[HSE12s] RhMnHf2 (P4/mmm), neutral Mn antisite on the Rh site, 32-site supercell: electronic DOS in a window of about ±0.4 eV centered on the Fermi energy = 0.220 states/eV per atom
[DFT (LDA)] HfTi7C2N2 (Pmm2), Si substituting for C (site 2 of 2), 1 in 8: electronic DOS in a window of about ±0.4 eV centered on the Fermi energy = 0.607 states/eV per atom
[SG4] AuNiV2 (P4/mmm): electronic DOS in a window of about ±0.4 eV centered on the Fermi energy = 1.060 states/eV per atom
[DFT (r2SCAN)] Au2TaNb2 (Fmmm): electronic DOS in a window of about ±0.4 eV centered on the Fermi energy = 0.620 states/eV per atom
[HISS] Sc3Bi2Se (C2/m): electronic DOS in a window of about ±0.4 eV centered on the Fermi energy = 0.336 states/eV per atom
[r2SCAN+D3(BJ)-ATM+SOC] Zr5Si3 (Fmmm), Ge on the Si site (9-fold site), site fraction 1/12: electronic DOS in a window of about ±0.4 eV centered on the Fermi energy = 0.875 states/eV per atom
[OFR2] CaY3Pt8 (P3m1): electronic DOS in a window of about ±0.4 eV centered on the Fermi energy = 0.618 states/eV per atom
[DFT-PBEsol] Co12W2TaTi (Amm2), neutral Co vacancy (site 2 of 6), 32-site supercell: electronic DOS in a window of about ±0.4 eV centered on the Fermi energy = 1.011 states/eV per atom
[WC] Ti2Si2MoC5 (R3m), neutral C vacancy (next to 1 Mo and 3 Si), 40-atom cell: electronic DOS in a window of about ±0.4 eV centered on the Fermi energy = 0.329 states/eV per atom
[hybrid DFT (HSE06)] Co7Ti4Ge6 (Im-3m), Nb on the Ti site, site fraction 1/8: electronic DOS in a window of about ±0.4 eV centered on the Fermi energy = 0.357 states/eV per atom
[DFT (LDA)] Ti6PtSn2 (P-62m): electronic DOS in a window of about ±0.4 eV centered on the Fermi energy = 1.114 states/eV per atom
[HISS] FeMn3Si4 (R3), Au on the Fe site, site fraction 1/4 (remark: doubtful: the cell isn't fully relaxed): electronic DOS in a window of about ±0.4 eV centered on the Fermi energy = 0.279 states/eV per atom, DOS spin polarization near E_F = -17.51 %, net spin magnetisation per cell = 41.47 μB, maximum local spin moment = 3.584 μB